Computed values

Calculations on Mn3Co4Zn in R-3m with MACE-MPA-0 (machine-learned potential) yield a formation energy of 0.0 eV per atom.
With optB88-vdW, we obtain for Hf4N2AsTe in P-6m2 a formation energy of -1.2 eV per atom.
Calculations on Cd4Te3O in P-43m with r2SCAN yield a formation energy of -0.6 eV per atom.
With PET-OMAD-S (machine-learned potential), we obtain for Ga2SbTe4 in I4/m, no. 87 a formation energy of -0.1 eV per atom.
With BEEF-vdW, we obtain for B4ScW2 in Immm, no. 71 a formation energy of -0.6 eV per atom.
With r2SCAN+D3(BJ), we obtain for Cd6HfO8 in Fm-3m, no. 225 (remark: doubtful: it includes the strain energy of another functional's geometry) a formation energy of -1.7 eV per atom.
Calculations on AcF6Ga in R-3m, no. 166 with PET-MAD-S 1.6+D3(BJ) (machine-learned potential) yield a formation energy of -3.8 eV per atom.
Calculations on Cu2GeLaSi in I4mm, no. 107 with WC yield a formation energy of -0.6 eV per atom.
Calculations on SeTe3Zn4 in P-4m2, no. 115 with PET-MAD-S 1.6 (machine-learned potential) yield a formation energy of -0.6 eV per atom.
Calculations on At2Br3Cl3Cs3I in Cm, no. 8 with r2SCAN yield a formation energy of -1.4 eV per atom.
With rev-vdW-DF2, we obtain for GaLaNi2 in R-3m, no. 166 a formation energy of -0.5 eV per atom.
Calculations on In4Rh3 in R-3m, no. 166 with r2SCAN yield a formation energy of -0.5 eV per atom.